{"compound": "C15H21BrO", "space_group": "P21", "method": "r2SCAN+rVV10", "electron density of states mass [m_e]": 6.1, "effective density of conduction states at 300 K [per cm³]": 3.8e+20, "distance to the next conduction band [eV]": 0.00, "hole mass [m_e]": 20, "hole density of states mass [m_e]": 11, "effective density of valence states at 300 K [per cm³]": 9.7e+20}
{"compound": "La-Y-Au-Ga compound LaYAuGa", "space_group": "F-43m", "method": "r²SCAN", "nearest neighbours (La–Au) [Å]": 3.20, "nearest neighbours (La–Ga) [Å]": 3.20, "nearest neighbours (Y–Au) [Å]": 3.20}
{"compound": "C3H7N4Cl", "space_group": "C2/c", "method": "r2SCAN+rVV10", "electron effective mass [m_e]": 3.20}
{"compound": "K6PbF8 (potassium lead fluoride)", "space_group": "R-3", "method": "r²SCAN", "electrons per atom (filled shells, F 2p)": 5.8, "band centre from the valence band top (filled shells, F 2p) [eV]": -1.94}
{"compound": "Rb2NaMn3F12 (rubidium sodium manganese fluoride)", "space_group": "P-1", "method": "r2SCAN+U", "bulk over shear modulus": 1.76, "longitudinal sound speed [km/s]": 4.11, "transverse sound speed [km/s]": 2.34, "mean sound speed [km/s]": 2.60, "Debye temperature [K]": 314, "minimum lattice thermal conductivity [W/(m K)]": 0.80}
{"compound": "K2S2O7 (potassium pyrosulphate)", "space_group": "C2/c", "method": "r²SCAN", "bulk modulus [GPa]": 27}
{"compound": "ordered Hf0.5Ti1.5N", "space_group": "C2/m", "method": "r²SCAN", "states at the Fermi level [per eV per atom]": 0.66}
{"compound": "La-Co-Sn compound La3CoSn", "space_group": "Pm-3m", "method": "r²SCAN", "theoretical band gap with spin-orbit coupling [eV]": 0.00}
{"compound": "Ca3ZnCoO6 (calcium zinc cobalt oxide)", "space_group": "C2/c", "method": "r2SCAN+U", "shear modulus [GPa]": 69.9, "Young's modulus [GPa]": 179, "Poisson ratio": 0.28, "density [g/cm³]": 4.53, "hydrostatic bulk modulus [GPa]": 138, "universal anisotropy index": 0.40}
{"compound": "LaPdGaGe2 (lanthanum palladium gallium germanide)", "space_group": "I-4m2", "method": "r²SCAN", "absorption of a small sphere in water (400 to 700 nm) [μm²/μm³]": 14, "absorption of a small sphere in water (700 to 1350 nm) [μm²/μm³]": 4.8}
{"compound": "N8H22P6O18", "space_group": "P-1", "method": "r2SCAN+rVV10", "energy above hull [meV/atom]": 108, "cohesive energy [eV/atom]": 4.20, "density [g/cm³]": 2.00}
{"compound": "Ba-Al-Sn compound BaAlSn2", "space_group": "Cmcm", "method": "r²SCAN", "density [g/cm³]": 5.46}